DFT results

Within DFT (r2SCAN), PdH2 (#225) is found to have a calculated density of 8.25 g/cm³, a cohesive energy (E_coh) of 2.87 eV/atom and an electronic density of states at the Fermi level N(EF) of 0.031 per eV per atom.
TlP2N3F2 (#150) was studied in DFT (r2SCAN), where its calculated density equals 5.22 g/cm³, its formation energy ΔEcp relative to the most competing phases equals 1 meV/atom and its cohesive energy (E_coh) equals 4.33 eV/atom.
Within r²SCAN+rVV10, ordered Sn0.5Ge0.5Te (#8) is found to have a calculated density of 6.27 g/cm³, a formation energy ΔEcp relative to the most competing phases of 18 meV/atom and a cohesive energy (E_coh) of 3.29 eV/atom.
VO(OH)2 (C2/c) was studied in r²SCAN+D4, where its calculated density equals 3.34 g/cm³. In the lab, it shows a density of 3.24 g/cm³ (duttonite, calculated from X-ray cell).